{"formula": "aqueous cleavage of the Si-O bond of SiH(CH3)2-OSiH3 (a cluster model of a silylated oxide or low-k film) by acid hydrolysis with H3O⁺", "case": "3 added explicit waters, c(etchant) = 1 mol/L, along the associative path", "xc": "B3LYP-D4/C-PCM", "remark": "this method missed its lab check; probably too high, as the hydronium must stay beside the bond", "free energy difference at 25 °C between the two points that fix the ωB97M-V barrier (upper minus lower) [kJ mol⁻¹]": 94.8}
{"formula": "transition state of the gas-phase ligand exchange SiH(CH3)2(N(CH3)2) + AlH3 → SiH2(CH3)(N(CH3)2) + AlH2(CH3)", "case": "on the singlet potential energy surface", "xc": "ωB97X-D3(BJ)", "d(Al–C) of the forming bond [angstrom]": 2.06, "Mayer bond order of the developing aluminum–carbon bond": 0.67}
{"formula": "amorphous Al2O3 with 7.2 OH groups/nm²", "case": "C atom (bonded to 2 H, C and S) of intact adsorbed HexSH, coverage = 0.45/nm2", "xc": "r2SCAN on r2SCAN+rVV10 geometries", "remark": "one small patch, and a learned potential made the glass; the surface is metastable, as it has a lower form", "Bader charge on C in the ground state [e]": -0.05, "Bader atomic charge q(C) in the core-hole final state, hole charge counted [e]": -1.08, "extra electrons in the adsorbate's Bader volumes with the core hole relative to the ground state (overestimate of charge transfer)": 0.10}
{"formula": "hydroxylated wurtzite ZnO(0001), OH_br density = 5.6 nm⁻² (br = bridging)", "case": "reaction O-ZnEt* + O → O-ZnO* + Et (ligand's substitution by a radical; following O-H* + ZnEt2 → O-ZnEt* + C2H6; the grafted Zn is bonded to one O and one OH of the surface), 1.08 nm² supercell", "xc": "r2SCAN+rVV10", "remark": "charge probably enters the slab's conduction band, so it's sensitive to the k-mesh and method; its electronic state is in doubt; the polar slab has an unscreened field; the surface has already gained unpaired spins", "zero-point vibrational energy (ZPVE) correction to the adsorption energy of the reactant before it reacts [eV]": 0.02}